DFT results

* PdPtGe(10$\bar{1}$0) surface (P6$_3$mc, hexagonal), 3.5-Å-thick slab: r²SCAN+SOC (remark: doubtful: it includes the strain energy of another functional's geometry) E$_{surf}$ 1.51 J m-2